Compound & Symmetry & Theory & Remark & Energy of formation [eV per atom] \\
\hline
Pd4B3 (palladium boride) & C2/c, #15 & r2SCAN & doubtful: it includes the strain energy of another functional's geometry & -0.05 \\
K2TaNbO6 (potassium tantalum niobium oxide) & R3m, #160 & PBE & - & -2.69 \\
Cd6ZnS7 (cadmium zinc sulfide) & I-4m2, #119 & LDA & - & -0.70 \\
NbTiSiGe & Pm & r2SCAN+rVV10 & doubtful: it includes the strain energy of another functional's geometry & -0.59 \\
Sr3ZrHf2O9 (strontium zirconium hafnium oxide) & P4/mmm, #123 & SevenNet-0 (machine-learned potential) & - & -3.34 \\
Ta3WSi8 (tantalum tungsten silicide) & Immm, #71 & LDA & doubtful: it includes the strain energy of another functional's geometry & -0.49 \\
Ba3TiO5 (barium titanium oxide) & I4/mcm, #140 & PBEsol & doubtful: it includes the strain energy of another functional's geometry & -2.96 \\
Fe4Co3Ni & P4/mmm & PBEsol & - & 0.00 \\